cubic Si(111)/orthorhombic BaPdS₂(010) interface; r2SCAN+rVV10; shortest distance across: 2.22 Å
I4/mmm VNi3(001) on Pbca HfO2(001); r2SCAN+rVV10; shortest distance across: 1.87 Å; interface dipole: -0.15 eV
orthorhombic Ti₂Se(010)/tetragonal ZrSiO₄(100) interface; r2SCAN+rVV10; shortest distance across: 2.01 Å; interface dipole: 0.70 eV
orthorhombic Zr₂Se(110)/cubic KI(100) interface; r2SCAN+rVV10; shortest distance across: 3.05 Å; interface dipole: 1.58 eV
cubic CuS₂(100)/tetragonal ZnSnSb₂(100) interface; r2SCAN+rVV10; shortest distance across: 2.38 Å; interface dipole: 0.73 eV
TiSi₂(010) [Fddd]/rhombohedral ZnGeO₃(0001) interface; r2SCAN+rVV10; shortest distance across: 1.92 Å; interface dipole: 1.20 eV
cubic Co₂FeAl(110)/cubic AlAs(110) interface; r2SCAN+rVV10; shortest distance across: 2.28 Å; interface dipole: 0.33 eV
P63/mmc Ru(10-10) on Fmmm Cs2P3(111); r2SCAN+rVV10; shortest distance across: 2.30 Å; interface dipole: 3.07 eV
I4/mmm VNi3(001) on F-43m CdS(110); r2SCAN+rVV10; shortest distance across: 2.14 Å; interface dipole: 0.11 eV
hexagonal Er(0001)/tetragonal SnO₂(100) interface; r2SCAN+rVV10; shortest distance across: 2.10 Å; interface dipole: -2.39 eV
tetragonal WB(001)/rhombohedral LiRhO₂(0001) interface; r2SCAN+rVV10; shortest distance across: 2.33 Å; interface dipole: 2.03 eV
orthorhombic Pd₃B(010)/orthorhombic Ta₃N₅(001) interface; r2SCAN+rVV10; shortest distance across: 2.12 Å; interface dipole: 0.57 eV
tetragonal TiAl(110)/cubic SrTiO₃(100) interface; r2SCAN+rVV10; shortest distance across: 2.01 Å; interface dipole: 0.18 eV
rhombohedral Pd₂₀Te₇(011̄2)/orthorhombic MgB₇(010) interface; r2SCAN+rVV10; shortest distance across: 2.07 Å; interface dipole: 0.88 eV
Pm-3m Ti3AlC(110) on I-42d CdSiAs2(101); r2SCAN+rVV10; shortest distance across: 2.51 Å; interface dipole: -1.13 eV
P42/mnm RuO2(100) on Pna21 CdP2(100); r2SCAN+rVV10; shortest distance across: 1.60 Å; interface dipole: 1.58 eV
cubic TbHg(110)/tetragonal YPO₄(110) interface; r2SCAN+rVV10; shortest distance across: 2.38 Å; interface dipole: 0.24 eV
P42/mnm MoO2(101) on P63/mmc Na3P(0001); r2SCAN+rVV10; shortest distance across: 2.18 Å; interface dipole: 1.84 eV
cubic LaSn₃(100)/rhombohedral Cr₂O₃(101̄1) interface; r2SCAN+rVV10; shortest distance across: 2.30 Å; interface dipole: -1.42 eV
tetragonal NbGa₃(101)/hexagonal ZnS(101̄0) [4H polytype] interface; r2SCAN+rVV10; shortest distance across: 2.36 Å; interface dipole: -0.66 eV
orthorhombic YF₃(010)/cubic SrZrO₃(100) interface; r2SCAN+rVV10; shortest distance across: 2.09 Å; interface dipole: 2.23 eV
orthorhombic Y₃Ge₅(011)/cubic CrN(100) interface; r2SCAN+rVV10; shortest distance across: 1.96 Å; interface dipole: 0.69 eV
orthorhombic Y₃Ge₅(001)/cubic BAs(110) interface; r2SCAN+rVV10; shortest distance across: 2.02 Å; interface dipole: -0.73 eV
cubic Cu(110)/orthorhombic SrGd₂O₄(001) interface; r2SCAN+rVV10; shortest distance across: 1.97 Å; interface dipole: 1.67 eV